Calculated properties

formula  symmetry  system  theory  remark  result
Be-doped rocksalt Al0.67Sc0.33N with 6.25% cation substitution and charge-compensating vacancies on 2.08% of the nitrogen sites  -  cell and ions relaxed to zero stress, single Al29Sc16Be3N47 SQS cell  HSE06 on r2SCAN+rVV10 geometries  the same calculation in r2SCAN+rVV10 missed its lab check  ΔE relative to wurtzite 119.4 meV per formula unit
non-crystalline In–Ga–Zn oxide with [In]:[Ga]:[Zn] = 1:3:2  -  Ga atom (bonded to 3 O and 1 H; to 4 O without the defect; 1.71 Å from the defect) at an O vacancy holding one H (charge +1; as H on metal; the missing O was bonded to 3 Ga; nearest metals Ga at 1.7 Å, Ga at 1.9 Å, Ga at 2.0 Å, Zn at 3.5 Å and Zn at 3.5 Å)  r²SCAN  such values missed their lab check; a learned potential made the glass  ⁷¹Ga QCC (C_Q) 33.7 MHz; asymmetry ηQ of the quadrupole coupling tensor 0.22
CuAu-I ordered InGaAs2  #115  interstitial Mn (Mn_i) diffusion, an ordered alloy, path: the lowest for long-range travel within one plane, charge +2  HSE  not checked against measurements  diffusion energy barrier 0.78 eV; migration volume (positive if pressure raises the barrier) 3.1 Å³; strain derivative of the migration barrier for biaxial strain in the (001) plane (tensile positive) -16 meV/%; smallest (signed) strain coefficient of the migration barrier over all orientations, uniaxial tension along tetragonal [100] -9 meV/%; upper limit over orientations of the change in hopping barrier per unit tensile strain, uniaxially stressed along [100] of the tetragonal cell -7 meV/%
bare θ-TaN(0001), ending in Ta  -  etch step HCl(g) → Cl (on 3 Ta) + H (on 3 Ta) (HCl breaking its H-Cl bond), 0.89 nm² cell  rev-vdW-DF2//r2SCAN+rVV10  not checked against measurements; its electronic state is in doubt; the surface is metastable, as it has a lower form  ΔE from the separated reactants to the product -3.88 eV
the product complex of the gas-phase reaction WF6 + Si(NH2)4 → W(NH2)F5 + SiF(NH2)3  -  singlet; second reactant: a molecular model of an amino group; surface modeled: silicon nitride  PBE0-D3(BJ)//ωB97X-D3(BJ)  not checked against measurements  H(298 K) − ΣH(free reactants, 298 K) -87.1 kJ mol⁻¹
gaseous GaMe2Et  -  name: ethyldimethylgallium  r2SCAN-D4//ωB97X-D3(BJ)  not checked against measurements; the ion is at best metastable  electron affinity E(optimized neutral) − E(optimized anion) -0.02 eV; E(neutral) − E(anion) at the anion's equilibrium geometry 0.74 eV
N loss from CHC(CH)N* to give CHCCH* and N* on the Si-terminated (111) facet of CoSi2 already carrying 16.1 Si adatoms per nm²  -  periodic surface cell of 1.12 square nanometres  r2SCAN+rVV10//rev-vdW-DF2  the same calculation in rev-vdW-DF2 missed its lab check on clean surfaces' barriers; the surface itself rearranges; the products may have a lower form, or attract  Ea,rev (from separately adsorbed products) 1.29 eV
cyclo[CH(SiI3)CHCHCHCH](ads) → cyclo[CH(SiI2)CHCHCHCH](ads) + I(ads) over Si-terminated TaSi2 (10-12)  -  -  harmonic transition-state theory on r2SCAN+rVV10//rev-vdW-DF2  the same calculation in rev-vdW-DF2 missed its lab check on barriers  log10 of the forward rate constant in s⁻¹ at 200 °C 1.4; log10 of the forward rate constant in s⁻¹ at 300 °C 3.4; log10 of the forward rate constant in s⁻¹ at 400 °C 4.8; log10 of the fraction of gas-phase collisions with the surface that lead to reaction at 300 °C -2.6
adsorbed C2 on Mo(110) with preadsorbed O at 10.7 atoms/nm²  -  periodic surface cell of 1.12 square nanometres  rev-vdW-DF2  the layer rearranges into a higher form than its reference, and a lower one may exist; the layer has a lower arrangement that the search missed  shortest C–Mo bond length between adsorbate and surface 2.05 Å; C-C bond length of the adsorbed species 1.33 Å
gaseous Mo(CO)4(NMe3)  -  name: tetracarbonyl(trimethylamine)molybdenum  ωB97X-D3(BJ)  -  maximum C–Mo–N valence angle 167 degrees
Pd2Si  #189  antisite Si on the Pd sublattice, Pd 3f site  PBEsol + dilute-defect thermodynamics  not checked against measurements; the crystal distorts easily, so it may depend on the cell; may depend on the cell's size  low-temperature effective formation energy at exact stoichiometry 2.53 eV
the aqueous cleavage of the Si-N bond of Si(NH2)2-NH in the ring Si(NH2)2NH(SiH2NH) (a cluster model of silicon nitride) by water  -  3 further explicit waters, in pure water, associative path  ωB97M-V/SMD//B3LYP-D4  this method missed its lab check; the change with temperature is unreliable; ωB97M-V's Si-N barriers are far below those from measured etch rates  Gibbs free energy of activation ΔG‡ at 80 °C for the greatest climb from the reactants or any previously reached minimum 82.5 kJ mol⁻¹; lg(k/s⁻¹) per bond from Eyring theory in pure H2O at 80 °C 0.7; Gibbs free energy of activation ΔG‡ at 160 °C for the greatest climb from the reactants or any previously reached minimum 95.8 kJ mol⁻¹; lg(k/s⁻¹) per bond from Eyring theory in pure H2O at 160 °C 1.4